DFT results

Crystal & Case & Functional & Ru 3d5/2 core-level binding energy relative to E_F (calibrated against one experimental peak) [eV] & Ruthenium 3d5/2 core-electron binding energy shift (ΔCEBE) from the same level in the substrate [eV] \\
\hline
Ru(0001) with a quarter monolayer of atomic oxygen adsorbed at hcp hollows in a (2×2) arrangement & surface Ru atom (bonded to H and 9 Ru; 1.2 Å below the adsorbate-free surface's top heavy atom) beside adsorbed atomic H, at a coverage of 0.99/nm² & RPBE ΔSCF on r2SCAN+rVV10 geometries & 279.53 & -0.47 \\